WC gives ZrPtPd₂ (P4/mmm) (remark: doubtful: the average over energy may be far from the value at the Fermi level itself, and can even change the other way) a density of states within about 0.2 eV of the Fermi level of 0.273 states/eV per atom and a mean Fermi velocity of 2.952 10⁵ m/s.
WC+SOC gives PtCu₃ (P6₃/mmc) a density of states within about 0.2 eV of the Fermi level of 0.398 states/eV per atom.
HSE06 gives V₃Zn (P4/mmm) a density of states within about 0.2 eV of the Fermi level of 0.616 states/eV per atom and a mean Fermi velocity of 3.695 10⁵ m/s.
LDA gives Ti4AlSiN2 (P-6m2) a density of states within about 0.2 eV of the Fermi level of 0.462 states/eV per atom.
LDA gives CaAg₂Ge₂ (I4/mmm) (-2% strain applied along the [110] axis) a density of states within about 0.2 eV of the Fermi level of 0.305 states/eV per atom.
PBEsol predicts that CoAuIn3 (P3m1) has a density of states within about 0.2 eV of the Fermi level of 0.346 states/eV per atom, a shear modulus (Hill average) of 41.97 GPa, a Young's modulus (Hill average) of 111.1 GPa, an elastic constant C11 of 151.5 GPa, an elastic constant C12 of 85.06 GPa and an elastic constant C13 of 69.20 GPa.
r²SCAN-L gives Ba₂CaNbSe₆ (C2/m) a density of states within about 0.2 eV of the Fermi level of 0.452 states/eV per atom.
HSE06 gives AuGeAs₂ (C2/m) ((010) plane strained biaxially by +0.75%) a density of states within about 0.2 eV of the Fermi level of 0.265 states/eV per atom, a mean Fermi velocity of 10.14 10⁵ m/s, an energy relative to the unstrained cell of 1.110 meV/atom and a mean in-plane stress, positive in tension of 1.077 GPa.
rev-vdW-DF2 predicts that B2 RuAl (Pm3̄m) ([111] axis strained by -4.5%, remaining dimensions unchanged) has a density of states within about 0.2 eV of the Fermi level of 0.740 states/eV per atom, a mean Fermi velocity of 5.844 10⁵ m/s, an energy relative to the unstrained cell of 36.75 meV/atom and a uniaxial stress, positive in tension of -20.89 GPa.
r2SCAN gives C15 LaCo2 (Fd-3m) a density of states within about 0.2 eV of the Fermi level of 1.034 states/eV per atom, a spin polarisation near the Fermi level of -44.53 % and a largest spin moment on one atom of 1.190 μB.
TPSS predicts that HfV₂C₂ (R3̄m) has a density of states within about 0.2 eV of the Fermi level of 0.422 states/eV per atom.
HSEsol+SOC predicts that Pt₂InZn (Pmmm) has a density of states within about 0.2 eV of the Fermi level of 0.181 states/eV per atom.
HSE06 gives InB3Sb2As2 (Amm2) a density of states within about 0.2 eV of the Fermi level of 0.126 states/eV per atom.
r²SCAN+rVV10 gives YCo2SiSb (I4mm) a density of states within about 0.2 eV of the Fermi level of 0.480 states/eV per atom, a spin polarisation near the Fermi level of 4.83 % and a largest spin moment on one atom of 0.826 μB.
HSEsol gives TaNi₂Si₂ (I4/mmm) a density of states within about 0.2 eV of the Fermi level of 0.236 states/eV per atom.
HSEsol+SOC predicts that W (Pm-3n) (+0.5% uniaxial strain along [110]) has a density of states within about 0.2 eV of the Fermi level of 0.261 states/eV per atom, an energy relative to the unstrained cell of 0.444 meV/atom and a uniaxial stress, positive in tension of 1.762 GPa.